DFT results

formula; space group; method; remark; magnetic moment per atom [μB/atom]
orthorhombic Sr₂CuF₆; Cmce; r2SCAN+U+rVV10; the magnetic order is undecided; 0.11
BaSrNBr; R3m; r2SCAN; -; 0.00
tetragonal CuAuSn; I4/mmm; PBEsol; -; 0.00
tetragonal palladium(IV) oxide; P4₂/mnm; r2SCAN; the magnetic order is undecided; 0.05
GaCr5Se8; C2/m; r2SCAN; -; 1.07
tetragonal TiMn₂Ga₅; I4/mmm; r2SCAN; -; 0.74
orthorhombic Rh₄InAs₃; Imm2; r2SCAN; -; 0.00
SrCa2N2; P-3m1; r2SCANh; -; 0.00
ReAlGe; I4mm; r2SCAN; -; 0.00
tetragonal Ta₄N₅; I4/m; r2SCAN; -; 0.00
Ca3Al2O6; C2/m; r2SCAN; -; 0.00
rhombohedral Cs₂MnSn₃O₈; R3m; HSE06; -; 0.00
rhombohedral Ca₅Y₃S₈; R-3m; r2SCAN+rVV10; -; 0.00
orthorhombic NaTlS₃; Cmc2₁; r2SCAN+rVV10; -; 0.00
cubic perovskite magnesium metastannate; -; r2SCAN; -; 0.00
rhombohedral Al₃C; R-3m; r2SCAN; -; 0.00